First-principles data

DFT (LDA) run on CsFeH6MgRb (space group P3m1) (remark: doubtful) finished: harmonic average of the effective mass of holes over crystal directions = 7.931 m_e
r²SCAN+rVV10 run on Al2C2Mo5N (space group R-3m) finished: electronic density of states near the Fermi level (within about 0.2 eV) = 0.799 states/eV per atom
PBEsol+SOC run on intermetallic WNiCoCu (space group F-43m), using the WRhCoCu cell parameters finished: highest atom-resolved orbital moment mL in absolute value = 0.062 μB
hybrid DFT (HSE06) run on delta′-niobium mononitride, ε_[11-20] = +1.5%, uniaxial finished: calculated energy band gap = 0.00 eV; vs expt.: unstrained NbN (δ, cubic, Fm-3m): band gap = 0 eV (a metal, no gap)
DFT (LDA) run on ordered Sc0.75In0.25N (space group Pm-3m), biaxial ε∥ = -1%, (001) plane finished: V/N = 11.1 A^3/atom
RPA@r²SCAN run on intermetallic TiNb4 (space group Fmmm) (remark: doubtful: it includes the strain energy of another functional's geometry) finished: formation enthalpy = 0.03 eV atom⁻¹
GFN1-xTB (tight binding) run on As5BGa2In2 (space group R3m), biaxial ε∥ = -4.5%, (0001) plane finished: V/N = 21.4 A^3/atom
hybrid DFT (HSE06) run on ordered Cs1.5Rb0.5Se (space group Fmmm) finished: energy relative to the P-4m2 ordering = -0.846 meV/atom
DFT (PBEsol) run on ordered Si0.5Ge0.25Sn0.25 (space group Pmm2), biaxial ε∥ = +3%, (001) plane finished: calculated energy band gap = 0.00 eV
DFT (r2SCAN) run on intermetallic Ca2NiAu3Ga4 (space group P-4m2), (100) biaxial strain, ε∥ = +3.6%, ε⊥ = 0 finished: average nearest-neighbor distance = 2.729 Å, shortest Ga nearest-neighbour distance = 2.514 Å, first-shell Ga bond distance (max.) = 2.709 Å
MN15 run on C6H12N2Te4 (space group P-1) finished: calculated energy band gap = 2.68 eV
EAM (force field) run on intermetallic Ta4CoNi (space group Cccm) finished: shear sound speed (polycrystalline) = 1.831 km s⁻¹, Debye temperature derived from elastic moduli = 245.7 K
DFT (PBEsol) run on intermetallic V4Mo3Ru2 (space group P-3m1) finished: V/N = 13.8 A^3/atom
TASK run on SrLu2HfO6 (space group R-3) finished: electron effective mass m* = 1.19 m_e
DFT (PBEsol) run on barium copper oxide (Ba2CuO3) (space group Immm) finished: electronic density of states near the Fermi level (within about 0.2 eV) = 0.117 states/eV per atom
DFT (PBEsol) run on intermetallic Nb8Cr (space group I4/mmm) finished: calculated energy band gap = 0.00 eV